First-principles data

compound; case; theory; remark; isotropic ⁷³Ge hyperfine coupling a [MHz]; axial ⁷³Ge hyperfine coupling b (A∥ = a + 2b) [MHz]
diamond-cubic Ge; complex of a vacancy and interstitial hydrogen, at the measured lattice, charge 0, spin 1/2, about Cs symmetry, nucleus: Ge with 4 Ge at 2.45 to 2.48 Å, 2.48 Å from the atom with the most spin, mean of 2 alike; HSE; "probably depends on the cell's size; sensitive to the k-mesh; rough, as it's sensitive to the k-mesh; the isotropic part lacks core polarization"; -6.06; -2.42